DFT results

Cl at the Σ = 9 (114)[1-10] symmetric tilt grain boundary in fcc Cu, segregant areal density 0.92 nm^-2
functional: r²SCAN
remark: this method missed its lab check; a lower structure may exist
segregation energy from its most stable site in bulk Cu (negative if bound) (most stable site): -0.56 eV